Calculated properties

Compound; Space group; Functional; Remark; ΔE_f [eV per atom]; experiment
Cs2Li2PtO4; No. 12; PBEsol; -; -1.31; -
LaIr3Ge2; No. 191; PET-OMat-S (machine-learned potential); -; -0.67; -
V4C2PS; No. 187; optB88-vdW; doubtful: it includes the strain energy of another functional's geometry; -0.80; -
MgCdZn5Te7; R3m; r2SCAN+D3(BJ); -; -0.59; -
ordered BaScAs0.5P0.5; No. 74; HSE06; -; -1.07; -
CoAg7; No. 69; PBEsol; -; 0.18; -
LaYSe4; C2/m; r2SCAN; -; -1.87; -
In2STe2; I41md; MACE-MPA-0 (machine-learned potential); -; -0.36; -
NaAsS2; No. 166; mBEEF; -; -0.59; -
Ag2AsGaO4; P-3m1; MS-B86bl; -; -0.73; -
Ru4NiPdAl4; No. 38; r2SCAN; -; -0.46; -
CsScSe2; No. 166; LAK; doubtful: it includes the strain energy of another functional's geometry; -1.77; -
TiTa2Nb2; No. 12; PET-OMAD-S (machine-learned potential); -; 0.02; -
Y6WO12; R-3; PBEsol; -; -3.43; formation enthalpy -6694 kJ/mol
CaMgInZn3; No. 139; r2SCAN+SOC; -; -0.11; -
corundum-type In2O3; -; MACE-MPA-0 (machine-learned potential); -; -1.72; formation enthalpy -925.92 kJ/mol, or -1.9193 eV/atom (α, 298 K)
YScO3; No. 194; r2SCAN; -; -3.85; -
Rb2AsBr5; I4mm; PBEsol+D3(BJ); doubtful: it includes the strain energy of another functional's geometry; -1.36; -
InSeF; No. 12; r2SCAN+D3(BJ); -; -1.59; -
Zr2VSi2; P4/mbm; AM05+SOC; doubtful: it includes the strain energy of another functional's geometry; -0.84; -
Mg2NbPd3; No. 123; r2SCAN; -; -0.56; -
BaYCuSe3; No. 63; vdW-DF-cx; doubtful: it includes the strain energy of another functional's geometry; -1.73; -
Mn5W; C2/m; PBEsol; -; 0.10; -
ZrNbC2; R3m; TM; -; -0.57; -
NaRbKSb; No. 216; PET-OMat-S+D3(BJ) (machine-learned potential); -; -0.27; -
KNbTe2; No. 187; SCAN; -; -0.72; -
CdHg3Zn2S6; No. 156; PBEsol; -; -0.45; -
Zr3S4Se2; No. 8; optB88-vdW; doubtful: it includes the strain energy of another functional's geometry; -1.65; -
SnSSe; Cc; PBEsol; -; -0.29; -
CuTaO3; No. 148; PBEsol; -; -2.03; -
Zr2SnC MAX phase; -; SevenNet-0 (machine-learned potential); -; -0.81; -
HfNbAl4; F-43m; PET-MAD-S 1.6 (machine-learned potential); -; -0.45; -